First-principles data

Within transition-state theory on HSE06-D3(BJ)//r2SCAN+rVV10 with a CCSD(T) cluster correction, the etch step (*O)3Si(CH3) + H2O(g) → (*O)2Si(CH3)(OH) + *OH (H2O breaking the Si-O back bond) on amorphous SiO2 with 4.1 Si-CH3 per nm² (at the Si that starts bonded to O at 1.61, O at 1.64, O at 1.66 and C at 1.84 Å, whose 1.66 Å bond breaks, 1.45 nm² cell) (remark: r2SCAN+rVV10 missed its lab check on barriers; may include the release of crowding strain; one patch of a glass that a learned potential made; one site of one small amorphous model) is found to have a log10 of the rate of crossing the barrier in s⁻¹ (from the gas at 1 Torr, per free site, 25 °C) of -20.7, a log10 of the rate of crossing the barrier in s⁻¹ (from the gas at 1 Torr, per free site, 250 °C) of -10.8, a log10 of the rate of crossing the barrier in s⁻¹ (from the gas at 1 Torr, per free site, 600 °C) of -5.3, a log10 of the rate constant of crossing the barrier in s⁻¹ (from the adsorbed state, 25 °C) of -17.0, a log10 of the rate constant of crossing the barrier in s⁻¹ (from the adsorbed state, 250 °C) of -4.7 and a log10 of the rate constant of crossing the barrier in s⁻¹ (from the adsorbed state, 600 °C) of 1.8.
Within transition-state theory on ωB97M-V//r2SCAN+rVV10 with a CCSD(T) cluster correction, the etch step (*Si)3SiF + HF(g) → (*Si)2SiF2 + *SiH (HF breaking the Si-Si back bond) on Si(111):F with one F per top Si (1.15 nm² supercell) (remark: r2SCAN+rVV10 missed its lab check on barriers) is found to have a log10 of the rate of crossing the barrier in s⁻¹ (from the gas at 1 Torr, per free site, 25 °C) of -26.4, a log10 of the rate of crossing the barrier in s⁻¹ (from the gas at 1 Torr, per free site, 250 °C) of -13.8 and a log10 of the rate of crossing the barrier in s⁻¹ (from the gas at 1 Torr, per free site, 600 °C) of -7.0.
The etch step (*Ge)2(*GeH)SiH + H2O(g) → (*Ge)(*GeH)SiH(OH) + *GeH (H2O breaking the Si-Ge back bond) on (2×1) Si0.5Ge0.5(100) with one hydrogen atom chemisorbed on each atom of the surface dimers (Si site with initial bond lengths Si-H 1.49 Å and Si-Ge 2.38, 2.39, 2.45 Å, breaking the 2.39 Å bond, 1.22 nm² cell) was studied in transition-state theory on r2SCAN+rVV10 (remark: this method missed its lab check on barriers; one random arrangement of the alloy), where its log10 of the rate of crossing the barrier in s⁻¹ (from the gas at 1 Torr, per free site, 25 °C) equals -16.9, its log10 of the rate of crossing the barrier in s⁻¹ (from the gas at 1 Torr, per free site, 250 °C) equals -8.8, its log10 of the rate of crossing the barrier in s⁻¹ (from the gas at 1 Torr, per free site, 600 °C) equals -4.3, its log10 of the rate constant of crossing the barrier in s⁻¹ (from the adsorbed state, 25 °C) equals -11.9 and its log10 of the rate constant of crossing the barrier in s⁻¹ (from the adsorbed state, 250 °C) equals -2.4.
Within transition-state theory on rev-vdW-DF2//r2SCAN+rVV10, the reaction GeH4(g) → GeH3* + H* (dissociative adsorption) at the two atoms of one dimer (bare Ge and bare Ge) on clean Ge(001)-2×1, strained by −1.5% in its plane (2.48 nm² cell) (remark: r2SCAN+rVV10 missed its lab check on barriers) is found to have a log10 of the rate of crossing the barrier in s⁻¹ (from the gas at 1 Torr, per free site, 300 °C) of -0.9, a log10 of the rate of crossing the barrier in s⁻¹ (from the gas at 1 Torr, per free site, 400 °C) of -0.3, a log10 of the rate of crossing the barrier in s⁻¹ (from the gas at 1 Torr, per free site, 500 °C) of 0.2, a log10 of the rate constant of crossing the barrier in s⁻¹ (from the adsorbed state, 300 °C) of 6.4, a log10 of the rate constant of crossing the barrier in s⁻¹ (from the adsorbed state, 400 °C) of 7.3 and a log10 of the rate constant of crossing the barrier in s⁻¹ (from the adsorbed state, 500 °C) of 7.9.
The etch step *Al + *OH + HBr(g) → *Al-Br + H2O(g) (HBr turning OH into H2O) on (10-10)-oriented AlN with one Al–OH bond per surface Al and one N–H bond per surface N (cell area 0.93 nm²) was studied in transition-state theory on HSE06-D3(BJ)//r2SCAN+rVV10 (remark: not checked against measurements; a barrierless path may exist; a higher saddle may lie on the way; the saddle covers only a later part of the step; the surface is metastable, as it has a lower form), where its log10 of the rate of crossing the barrier in s⁻¹ (from the gas at 1 Torr, per free site, 25 °C) equals 3.1, its log10 of the rate of crossing the barrier in s⁻¹ (from the gas at 1 Torr, per free site, 250 °C) equals 2.5, its log10 of the rate of crossing the barrier in s⁻¹ (from the gas at 1 Torr, per free site, 600 °C) equals 2.3, its log10 of the rate constant of crossing the barrier in s⁻¹ (from the start of the path, 25 °C) equals -0.5, its log10 of the rate constant of crossing the barrier in s⁻¹ (from the start of the path, 250 °C) equals 5.2 and its log10 of the rate constant of crossing the barrier in s⁻¹ (from the start of the path, 600 °C) equals 8.3.
Within transition-state theory on RPBE//r2SCAN+rVV10, the reaction NH3(g) → NH2* + H* (dissociative adsorption; NH2 goes to the Ga rest atom and H to the Ga adatom) at an adatom and the nearest rest atom (bare Ga and bare Ga) on clean (2×2)-reconstructed GaN(0001) with gallium adatoms (1.05 nm² supercell) (remark: r2SCAN+rVV10 missed its lab check on barriers) is found to have a log10 of the rate of crossing the barrier in s⁻¹ (from the gas at 1 Torr, per free site, 700 °C) of 1.6, a log10 of the rate of crossing the barrier in s⁻¹ (from the gas at 1 Torr, per free site, 900 °C) of 1.8, a log10 of the rate of crossing the barrier in s⁻¹ (from the gas at 1 Torr, per free site, 1100 °C) of 2.0, a log10 of the rate constant of crossing the barrier in s⁻¹ (from the adsorbed state, 700 °C) of 7.3, a log10 of the rate constant of crossing the barrier in s⁻¹ (from the adsorbed state, 900 °C) of 8.2 and a log10 of the rate constant of crossing the barrier in s⁻¹ (from the adsorbed state, 1100 °C) of 8.9.
Within transition-state theory on ωB97M-V//r2SCAN+rVV10, the ligand transfer Cl* + Hacac → acac* + HCl, which hands acac to a top Hf atom (originally bonded to 4 O and 3 Cl) on chlorine-terminated m-HfO2(-111) with a Cl surface density of 9.2 nm⁻² (1.31 nm² supercell) (remark: r2SCAN+rVV10 missed its lab check on barriers; a higher saddle may lie on the way; a lower path may exist; includes the strain of a crowded layer) is found to have a log10 of the rate of crossing the barrier in s⁻¹ (from the gas at 1 Torr, per free site, 150 °C) of -9.5, a log10 of the rate of crossing the barrier in s⁻¹ (from the gas at 1 Torr, per free site, 250 °C) of -7.7, a log10 of the rate of crossing the barrier in s⁻¹ (from the gas at 1 Torr, per free site, 350 °C) of -6.4, a log10 of the rate constant of crossing the barrier in s⁻¹ (from the adsorbed state, 150 °C) of -4.0, a log10 of the rate constant of crossing the barrier in s⁻¹ (from the adsorbed state, 250 °C) of -0.9 and a log10 of the rate constant of crossing the barrier in s⁻¹ (from the adsorbed state, 350 °C) of 1.2.
The reaction CH3Cl(g) → CH3* + Cl* (dissociative adsorption) at two neighbouring top atoms (bare C and bare C) on otherwise H-covered 4H-SiC(000-1) (0.98 nm² cell) was studied in transition-state theory on rev-vdW-DF2//r2SCAN+rVV10 (remark: r2SCAN+rVV10 missed its lab check on barriers; a higher saddle may lie on the way; a spin crossing wasn't calculated), where its log10 of the rate of crossing the barrier in s⁻¹ (from the gas at 1 Torr, per free site, 1100 °C) equals 1.2, its log10 of the rate of crossing the barrier in s⁻¹ (from the gas at 1 Torr, per free site, 1350 °C) equals 1.6 and its log10 of the rate of crossing the barrier in s⁻¹ (from the gas at 1 Torr, per free site, 1600 °C) equals 2.0.
Within transition-state theory on ωB97M-V//r2SCAN+rVV10, the etch step CH3F(g) → CH3 (on 1 O) + F (on 2 Sr) (CH3F breaking its C-F bond) on bare tetragonal SrTiO3(001), SrO-ended (1.21 nm² cell) (remark: not checked against measurements) is found to have a log10 of the rate of crossing the barrier in s⁻¹ (from the gas at 1 Torr, per free site, 25 °C) of -27.4, a log10 of the rate of crossing the barrier in s⁻¹ (from the gas at 1 Torr, per free site, 250 °C) of -14.6, a log10 of the rate of crossing the barrier in s⁻¹ (from the gas at 1 Torr, per free site, 600 °C) of -7.6, a log10 of the rate constant of crossing the barrier in s⁻¹ (from the adsorbed state, 25 °C) of -23.8, a log10 of the rate constant of crossing the barrier in s⁻¹ (from the adsorbed state, 250 °C) of -8.4 and a log10 of the rate constant of crossing the barrier in s⁻¹ (from the adsorbed state, 600 °C) of -0.1.
Within transition-state theory on RPBE//r2SCAN+rVV10, the ligand transfer F* + SiCl3(CH3) → Cl* + SiFCl2(CH3), which hands Cl to a top Al atom (originally bonded to 2 O and 2 F) on amorphous Al2O3 (7.2 F nm⁻²) (1.11 nm² supercell) (remark: r2SCAN+rVV10 missed its lab check on barriers; one patch of a glass that a learned potential made; the barrier may be largely the molecule's release from another site; the surface is metastable, as it has a lower form) is found to have a log10 of the rate of crossing the barrier in s⁻¹ (from the gas at 1 Torr, per free site, 150 °C) of -10.4, a log10 of the rate of crossing the barrier in s⁻¹ (from the gas at 1 Torr, per free site, 250 °C) of -8.4 and a log10 of the rate of crossing the barrier in s⁻¹ (from the gas at 1 Torr, per free site, 350 °C) of -7.0.
Within transition-state theory on ωB97M-V//r2SCAN+rVV10, the reaction H2O(g) → OH* + H* (dissociative adsorption; OH goes to the In atom and H to the P atom) at the two atoms of one dimer (bare In and bare P) on clean InP(001)-2×4 with mixed dimers (2.77 nm² cell) (remark: r2SCAN+rVV10 missed its lab check on barriers) is found to have a log10 of the rate of crossing the barrier in s⁻¹ (from the gas at 1 Torr, per free site, 400 °C) of -0.3, a log10 of the rate of crossing the barrier in s⁻¹ (from the gas at 1 Torr, per free site, 550 °C) of 0.3, a log10 of the rate of crossing the barrier in s⁻¹ (from the gas at 1 Torr, per free site, 700 °C) of 0.7, a log10 of the rate constant of crossing the barrier in s⁻¹ (from the adsorbed state, 400 °C) of 5.5, a log10 of the rate constant of crossing the barrier in s⁻¹ (from the adsorbed state, 550 °C) of 6.7 and a log10 of the rate constant of crossing the barrier in s⁻¹ (from the adsorbed state, 700 °C) of 7.6.
Within transition-state theory on RPBE//r2SCAN+rVV10, the reaction PH3(g) → PH2* + H* (dissociative adsorption) at the two atoms of one dimer (bare Si and bare Si) on bare Si(001)-2×1 surface with one P atom occupying the closest equivalent top-layer position that has no bond to the site (2.36 nm² supercell) (remark: r2SCAN+rVV10 missed its lab check on barriers) is found to have a log10 of the rate of crossing the barrier in s⁻¹ (from the gas at 1 Torr, per free site, 600 °C) of 2.3, a log10 of the rate of crossing the barrier in s⁻¹ (from the gas at 1 Torr, per free site, 800 °C) of 2.4 and a log10 of the rate of crossing the barrier in s⁻¹ (from the gas at 1 Torr, per free site, 1000 °C) of 2.4.
The etch step (*N)SiF3 + H2O(g) → *NH + SiF3(OH)(g) (H2O breaking the last Si-N back bond; once the site has reacted with 2 HF) on β-Si3N4(0001) with 6.0 OH and 6.0 NH per nm² (1.50 nm² cell) was studied in transition-state theory on rev-vdW-DF2//r2SCAN+rVV10 (remark: r2SCAN+rVV10 missed its lab check on barriers; the surface is metastable, as it has a lower form), where its log10 of the rate of crossing the barrier in s⁻¹ (from the gas at 1 Torr, per free site, 25 °C) equals -12.4, its log10 of the rate of crossing the barrier in s⁻¹ (from the gas at 1 Torr, per free site, 250 °C) equals -6.5, its log10 of the rate of crossing the barrier in s⁻¹ (from the gas at 1 Torr, per free site, 600 °C) equals -3.2, its log10 of the rate constant of crossing the barrier in s⁻¹ (from the adsorbed state, 25 °C) equals -10.6, its log10 of the rate constant of crossing the barrier in s⁻¹ (from the adsorbed state, 250 °C) equals -1.0 and its log10 of the rate constant of crossing the barrier in s⁻¹ (from the adsorbed state, 600 °C) equals 4.0.